DFT results

A Se$_\text{O}$ center in monoclinic HfO$_2$ (3-fold Hf-coordinated O site, mean distance 2.08 Å, total magnetic moment 1 μB for q = +3 and 0 μB for q = +2) was studied in DD-r2SCAN (remark: it has rearranged away from the named sites; one charge is never the lowest (negative U)), where its offset ΔQ of the potential energy curve minima for charge states +3 and +2 equals 3.97 amu^½ Å and its max. atomic displacement, +3/+2 equals 0.26 angstrom. A C$_\text{i}$ center in β-Si$_3$N$_4$ in P6$_3$/m (M$_{tot}$ = 1 μ_B at q = +1, M$_{tot}$ = 2 μ_B at q = 0, metastable state at q = +1) was studied in HISS, where its offset ΔQ of the potential energy curve minima for charge states +1 and 0 equals 8.50 amu^½ Å and its max. atomic displacement, +1/0 equals 1.98 angstrom. Within HISS, the S$_\text{Si}$-C$_\text{i}$ associate in diamond cubic Si in Fd$\bar{3}$m (spin state with total moment 1 μB for defect charge +1 and 0 μB for defect charge 0) (remark: the same atoms are lower as another defect) is found to have an offset ΔQ of the potential energy curve minima for charge states +1 and 0 of 1.02 amu^½ Å and a max. atomic displacement, +1/0 of 0.08 angstrom. A vacancy of Si in 3C-SiC in F-43m (net spin 2 μB at charge 0 and 3 μB at charge -1, in a metastable form at charge 0) was studied in DFT-HSE06 (remark: may be a broken-symmetry spin state), where its offset ΔQ of the potential energy curve minima for charge states 0 and -1 equals 0.67 amu^½ Å and its max. atomic displacement, 0/-1 equals 0.06 angstrom. Within DD-r2SCAN, a Pt$_\text{i}$ center in α-quartz SiO$_2$ (spin state with total moment 0 μB for defect charge +2 and 1 μB for defect charge +1) is found to have an offset ΔQ of the potential energy curve minima for charge states +2 and +1 of 6.20 amu^½ Å and a max. atomic displacement, +2/+1 of 0.46 angstrom. The Sc$_\text{Ga}$-V$_\text{Ga}$ associate in wurtzite GaN (spin state with total moment 3 μB for defect charge 0 and 2 μB for defect charge -1) was studied in DFT-HSE06 (remark: the spin is unsure), where its offset ΔQ of the potential energy curve minima for charge states 0 and -1 equals 1.88 amu^½ Å and its max. atomic displacement, 0/-1 equals 0.13 angstrom. Within HISS, an O$_\text{i}$ center in InGaZnO$_4$ in P2/m (ordered-cation model, N↑ − N↓ equivalent to 1 μB at q = +1 and 0 μB at q = 0) is found to have an offset ΔQ of the potential energy curve minima for charge states +1 and 0 of 3.27 amu^½ Å and a max. atomic displacement, +1/0 of 0.14 angstrom.